Simulation summary

thermal ALD of Ir on Ir(211) from Ir(C2H4)2(acac), then HCOOH, doses: 10 Pa for 2 s then 100 Pa for 10 s, with 5 s purges, acac: acetylacetonate by a mean-field microkinetic model on r2SCAN+rVV10//rev-vdW-DF2 (worse than guessing on published processes) (remark: this model missed its lab check; every site acts as a step edge in the model; the model has no sink for the precursor's carbon, so any that stays limits growth; no growth of Ir, with solid C favoured; that may be false, as this functional puts deposition too far uphill) -> net Ir GPC at 100 °C 0.00 atoms/nm², net Ir GPC at 200 °C 0.016 atoms/nm²